Computed values

According to r2SCAN ΔSCF on r2SCAN+rVV10 geometries, a C atom (bonded to O and Mo, and to 3 Mo of the surface; C-O 1.36 Å, C-Mo 2.51 Å, C-surface Mo 2.02 to 2.28 Å; one of 2 alike) of intact adsorbed Mo(CO)6 on pristine Mo(110) (adsorbed at an areal density of 0.89/nm²) (remark: not checked against measurements; partly dissociated, with a bond stretched by over 18%) has a core-level C 1s binding-energy shift (relative to C bonded to O and Mo in gaseous hexacarbonylmolybdenum, after adding the adsorbate-free surface's work function) of -4.54 eV, an initial-state part of the C 1s shift (relative to C bonded to O and Mo in gaseous hexacarbonylmolybdenum, after adding the adsorbate-free surface's work function) of -0.99 eV and a final-state (screening) part of the C 1s shift (relative to C bonded to O and Mo in gaseous hexacarbonylmolybdenum, after adding the adsorbate-free surface's work function) of -3.55 eV. According to CCSD(T)//ωB97X-D3(BJ), the gas-phase addition of SiH<sub>4</sub> to WOF<sub>4</sub> to form W(SiH<sub>3</sub>)(OH)F<sub>4</sub> (remark: not checked against measurements; its basis overbinds saddles with such heavy atoms, so the barrier is probably too low) has an activation enthalpy at 298 K (from separated reactants, singlet path) of 215.8 kJ/mol. According to r2SCAN+rVV10, baddeleyite-type TiO2 with 6 Zr for Ti in 8 formula units (one quasi-random cell, stress-free, space group P1) (remark: not checked against measurements; the baddeleyite-type cell's phonons weren't tested) has a mean bond length of Ti of 2.019 Å, an effective coordination number of Ti of 6.1, a mean bond length of Zr of 2.132 Å and an effective coordination number of Zr of 6.7. At the RPBE//r2SCAN+rVV10 level, the reaction O-H* + Sn(NMe2)4 → O-Sn(NMe2)3* + HNMe2 (first ligand exchange) on hydroxylated HfO<sub>2</sub> (monoclinic) (-111), 2.3 terminal + 2.3 bridging OH/nm^2 (1.31 nm² simulation cell) (remark: r2SCAN+rVV10 missed its lab check on barriers) shows an activation barrier (from the adsorbed state) of 0.14 eV, a transition-state energy (relative to the separated reactants) of 1.30 eV, a reverse barrier (from the adsorbed products) of 0.79 eV and an overall barrier (largest rise from any state to a later one, desorption included) of 1.30 eV. At the HSE06 hybrid DFT level, Fe on Ga's site next to a vacancy of Ga in wurtzite GaN in P63mc (charge -3, spin 5/2, about C1 symmetry, nucleus: Fe with 4 N at 1.83 to 2.03 Å, part of the defect and with the most spin) (remark: transition-metal guests' couplings missed their lab check; the orbital term is left out, and may be large) shows a principal ⁵⁷Fe hyperfine value (smallest in size) of -11.6 MHz, a principal ⁵⁷Fe hyperfine value (middle in size) of -13.0 MHz, a principal ⁵⁷Fe hyperfine value (largest in size) of -13.6 MHz and a core-polarization part of the isotropic ⁵⁷Fe hyperfine coupling of -26.7 MHz. At the LAK ΔSCF on r2SCAN geometries level, an O atom (neighbours Ga at 1.82 Å (which has 4 O), Zn at 1.88 Å (4 O), In at 2.13 Å (6 O)) in amorphous InGaZnO_x (In/Ga/Zn molar ratio 2/1/2) (quenched structure 2, no defects) (remark: not checked against measurements; a learned potential made the glass) shows a core-level O 1s binding-energy shift (relative to its element's mean in the defect-free film) of 0.34 eV. At the r2SCAN ΔSCF on HSE06 geometries level, an N atom (bonded to 1 Si at 1.91 Å and 3 Ga at 1.97 to 2.17 Å; 5.1 Å from the defect's centre; 0.6 Å into the Al0.25Ga0.75N from the interface at the N face (000-1) of Al0.25Ga0.75N) at an N vacancy (charge +3; 2.3 Å into the amorphous Si3N4 from the interface at the N face (000-1) of Al0.25Ga0.75N) in a stack of Si3N4 on the polar faces of Al0.25Ga0.75N (remark: atoms' shifts narrowly missed their lab check; one small model of the interface; includes a wider rearrangement of the stack) shows a core-level N 1s binding-energy shift (relative to the same atom without the defect) of 2.09 eV. According to r2SCAN meta-GGA, B on Si's site in HfSiO4 in I41/amd (charge -1, D2d symmetry, local vibrational mode: the 2nd highest of 3, 2-fold degenerate, in a phonon gap) (remark: its lab check passed, but had no case like this) has an isotope shift of the harmonic wavenumber (¹⁰B in place of ¹¹B at the defect's B) of 26.4 cm-1. According to RPBE//rev-vdW-DF2, SiBr<sub>3</sub> bound to the silicon-terminated (10-11) face of hexagonal-phase MoSi<sub>2</sub> (remark: the same calculation in rev-vdW-DF2 missed its lab check; the surface itself rearranges) has a formation energy (against HBr(g), SiH4(g) and H2(g)) of -1.76 eV. At the harmonic transition-state theory on rev-vdW-DF2 level, the reaction RuF4* → RuF3* + F* on Al-terminated RuAl(100) precovered with 11.2 F per nm² (periodic surface cell of 1.07 square nanometres) (remark: this method missed its lab check on clean surfaces' barriers; the surface itself rearranges; the layer rearranges into a higher form than its reference, and a lower one may exist) shows a log10 of the forward rate constant in s⁻¹ (200 °C) of 4.7, a log10 of the forward rate constant in s⁻¹ (300 °C) of 6.2, a log10 of the forward rate constant in s⁻¹ (400 °C) of 7.3 and a log10 of the backward rate constant in s⁻¹ (300 °C, per site at unit coverages) of 8.4. According to r2SCAN+rVV10, Sn_Mo in free-standing monolayer 2H-MoSe<sub>2</sub> (remark: not checked against measurements) has a formation energy when neutral (from α-Sn and bcc Mo) of 4.31 eV. At the transition-state theory on optB88-vdW//r2SCAN+rVV10 level, tricarbonyl(trimethylenemethane)ruthenium adsorbed on a full inhibitor layer of 2,2,6,6-tetramethyl-3,5-heptanedione (enol) (bound by Hthd → C11H19O2* + ½ H2; 1.3 per nm²), less one molecule per cell, on bare Cu(111) surface (A = 1.48 nm², P = 10 Pa) (remark: not checked against measurements; the inhibitors move aside, over an unknown barrier; with estimated vibrations) shows a log10 of the equilibrium fractional coverage by the intact molecule, ignoring reactions (250 °C) of -5.9. At the PBE0-D3(BJ)//ωB97X-D3(BJ) level, the gas-phase dissociative ionization e⁻ + SiF3(NHMe) → SiF3 + NHMe⁺ (rearranged) + 2 e⁻ (remark: not checked against measurements) shows a thermochemical threshold energy at 0 K of 10.69 eV. According to r2SCAN meta-GGA, an O atom (bonded to 1 In, 1 Ga and 1 Zn; to 1 In, 2 Ga and 1 Zn without the defect; 2.63 Å from the defect) at an O vacancy holding one H (charge +1; as H on metal; the missing O was bonded to 1 In, 1 Ga and 1 Zn; nearest metals Zn at 2.0 Å, Ga at 2.0 Å, In at 2.5 Å, Ga at 2.7 Å and Ga at 3.1 Å) in a-InGaZnO<sub>4</sub> (remark: such values missed their lab check; a learned potential made the glass; the sign means little, as η is near 1) has a quadrupole coupling C_Q of ¹⁷O of -3.53 MHz and a field-gradient asymmetry η of 0.92. At the r2SCAN-D4//ωB97X-D3(BJ) level, gaseous c-C4F6 (name: hexafluorocyclobutene) (remark: this method's mean absolute error is over its lab check's limit) shows a vertical ionization energy of 11.20 eV and an adiabatic electron affinity of 0.75 eV. At the scalar-relativistic Hartree-Fock level, an isolated system of one neutral strontium atom and one neutral platinum atom (pair energy minus the sum of the isolated-atom energies, lowest state found) (remark: not checked against measurements; lacks spin-orbit coupling, which matters here) shows an interaction energy (1.1 Å apart) of 150.9 eV, an interaction energy (1.2 Å apart) of 95.34 eV, an interaction energy (1.3 Å apart) of 60.62 eV, an interaction energy (1.4 Å apart) of 38.56 eV, an interaction energy (1.5 Å apart) of 24.36 eV and an interaction energy (1.6 Å apart) of 15.23 eV. According to r2SCAN+rVV10, SiH2(NHtBu)2 adsorbed on amorphous SiO2 with 4.1 OH per nm² (0.69 intact molecules per nm²) (remark: one small patch, and a learned potential made the glass; the surface is metastable, as it has a lower form) has a deformation energy of the surface of 0.16 eV, a deformation energy of the adsorbate of 0.15 eV, an interaction energy of the deformed adsorbate and surface of -1.53 eV and a nonlocal dispersion term of the adsorption energy of -0.63 eV. At the ωB97X-D3(BJ) level, gaseous Ni(CO)2(PMe3)⁻ (doublet, anion of: dicarbonyl(trimethylphosphine)nickel) shows a Hirshfeld charge on the Ni atom of -0.28 e, a Hirshfeld charge on each carbonyl ligand of -0.33 e, a Hirshfeld charge on the trimethylphosphine ligand of -0.05 e, a Hirshfeld spin population on the Ni atom of 0.14, a Hirshfeld spin population on each carbonyl ligand of 0.34 and a Hirshfeld spin population on the trimethylphosphine ligand of 0.18. According to r2SCAN meta-GGA, an O atom (bonded to 3 Ga; 2.46 Å from the defect) at an O vacancy holding one H (charge -1; as H on metal; the missing O was bonded to 4 Ga; nearest metals Ga at 1.9 Å, Ga at 2.1 Å, Ga at 2.2 Å, Ga at 2.3 Å and Ga at 3.2 Å) in amorphous Ga2O3 (remark: such values missed their lab check; a learned potential made the glass; metals trap two of the electrons, and in HSE06 such forms are almost never as stable as charge +1) has a quadrupole coupling C_Q of ¹⁷O of 6.13 MHz and a field-gradient asymmetry η of 0.50. According to transition-state theory on rev-vdW-DF2//r2SCAN+rVV10, the reaction [C4H7O2]* + MoCl5 → Cl* + [C4H7O2]MoCl4* at a full inhibitor layer of butanoic acid (bound by nPrCOOH + OH* → C4H7O2* + H2O; 4.5 per nm²) on OH-terminated amorphous Al<sub>2</sub>O<sub>3</sub> (7.2 OH nm⁻²) (A = 1.11 nm², P = 10 Pa) (remark: not checked against measurements; from a constrained structure, not a true saddle; one patch of a glass that a learned potential made; the constraint may raise the top; the slab has a lower form; with estimated vibrations) has a Arrhenius activation energy of the reaction from the adsorbed state (400 °C) of 0.90 eV, a log10 of the rate constant of the reaction from the adsorbed state in s⁻¹ (400 °C) of 3.6 and a log10 of the forward rate per site in s⁻¹, ignoring the reverse reaction (400 °C) of -6.1. At the HSE06 (partly with r2SCAN force constants) + T-matrix and Boltzmann transport level, substitutional chlorine on the oxygen site in tetragonal GeO<sub>2</sub> (+1 charge state, excluding phonon scattering by free carriers, isotropic average) (remark: the same calculation in r2SCAN missed its lab check on dopants that give free carriers; the defect's scattering is probably a little low; rough, as an atom is too loosely held to be harmonic) shows a lattice thermal conductivity at 300 K (1e17 defects/cm³) of 52.4 W/(m K), a lattice thermal conductivity at 300 K (1e18 defects/cm³) of 52.1 W/(m K), a lattice thermal conductivity at 300 K (1e19 defects/cm³) of 50.4 W/(m K), a lattice thermal conductivity at 300 K (1e20 defects/cm³) of 42.3 W/(m K) and a lattice thermal conductivity at 300 K (1e21 defects/cm³) of 22.6 W/(m K). According to HSE06 hybrid DFT, cation–anion codoped Pca2₁ ZrO<sub>2</sub> (La on 6.25% of cation sites, F on 3.12% of anion sites) (zero stress, single Zr<sub>30</sub>La<sub>2</sub>O<sub>62</sub>F<sub>2</sub> SQS, single domain, axis 1 ∥ long axis, axis 3 ∥ P (fluorite reference)) (remark: not checked against measurements) has an elastic constant C44 of 82 GPa, an elastic constant C55 of 68 GPa and an elastic constant C66 of 105 GPa. At the r2SCAN + Boltzmann transport with electron-phonon scattering level, B2 PdAl in Pm-3m (remark: this method missed its lab check) shows a phonon-limited resistivity at 295 K of 7.24 μΩ cm and an electron mean free path at 295 K, as ρλ over the phonon-limited resistivity of 11.2 nm. At the r2SCAN meta-GGA level, substitutional scandium on the aluminum site in theta-Al<sub>2</sub>Cu in I4/mcm, #140 (remark: not checked against measurements) shows a lowest principal value of the elastic dipole (positive if it expands the crystal) of 0.6 eV, a middle principal value of the elastic dipole (positive if it expands the crystal) of 5.0 eV and a highest principal value of the elastic dipole (positive if it expands the crystal) of 9.7 eV. According to r2SCAN meta-GGA, an interstitial Sc solute atom in hydrogenated amorphous silicon carbonitride SiCN:H (39% H) (charge state +2, averaged over the lowest-energy site in each cell) (remark: this method missed its lab check; the glass is a bond-switching model) has a distance from Sc to its nearest atom of 2.08 Å. According to r2SCAN+rVV10, Y/Mo co-doped tetragonal ZrO<sub>2</sub> (P42/nmc) with 12.5% Y and 6.25% Mo on the cation sites (relaxed lattice parameters and positions (zero stress), one Zr<sub>26</sub>Y<sub>4</sub>Mo<sub>2</sub>O<sub>64</sub> SQS, no configurational averaging) (remark: the tetragonal cell is distorted, and is tetragonal only on average) has a mean Bader charge of Y of 2.26 e, a mean Bader charge of Zr of 2.70 e, a mean Bader charge of Mo of 2.83 e and a mean Bader charge of O of -1.33 e. According to ωB97X-D3(BJ), the protolytic elimination of HCl from BCl<sub>3</sub> + HCOOH to form BCl<sub>2</sub>OCHO in the gas phase has a B-O distance (new bond in the first product) of 1.36 Å, a B-O Mayer bond order (new bond in the first product) of 1.36, a Hirshfeld charge on the B in the first product of 0.23 e, a H-Cl distance (new bond in the second product) of 1.28 Å and a H-Cl Mayer bond order (new bond in the second product) of 0.99. According to RPBE, Pt5 cluster on Ir(111) (no reaction with the surface) (remark: the same calculation in r2SCAN+rVV10 missed its lab check; a larger cell may hold a lower, longer shape) has an energy of the heaped or upright form less the flat-lying form of 0.63 eV. According to RPBE on r2SCAN+rVV10 geometries, a wurtzite-phase ZnO (0001) layer between two grounded Nb-terminated NbN (111) contacts (8 cation layers thick, rock-salt NbN strained to match the film, single domain) (remark: not checked against measurements; an interface reacted; carriers spilled into the film in r2SCAN+rVV10, so barriers and fields reflect a pinned band edge, not the interface) has an out-of-plane electric field in the film (negative if it opposes the polarization) of 4.6 MV/cm. At the ωB97M-V//ωB97X-D3(BJ) level, the gas-phase dissociation ZnEt2(NCMe)⁺ → ZnEt2⁺ + MeCN (NCMe: acetonitrile) (remark: not checked against measurements) shows a dissociation energy at 0 K of 1.37 eV. According to r2SCAN+rVV10//rev-vdW-DF2, H<sub>2</sub> dissociation (H<sub>2</sub>* → 2 H*) on Rh(111) with 9.9 preadsorbed CO per nm² (periodic surface cell of 1.01 square nanometres) (remark: the same calculation in rev-vdW-DF2 missed its lab check on clean surfaces' barriers; the slab's lower magnetic state isn't used) has an activation barrier from the adsorbed reactant of 0.05 eV, a reverse activation barrier from the separately adsorbed products of 0.60 eV, an energy of the transition state relative to the gas-phase reactant of -0.28 eV and an energy of the transition state less that on the clean surface, both relative to the gas of 0.37 eV. According to HSE06 on r2SCAN geometries, an In atom (bonded to 6 O; 3.95 Å from the defect) at interstitial H (charge +1; as a hydroxyl; nearest metals In at 2.6 Å, In at 2.6 Å, In at 2.7 Å, Ga at 2.8 Å and In at 3.0 Å) in amorphous InGaZnO_x (In/Ga/Zn molar ratio 4/2/3) (remark: such values missed their lab check, which had only other elements; a learned potential made the glass) has a quadrupole coupling C_Q of ¹¹⁵In of -174 MHz.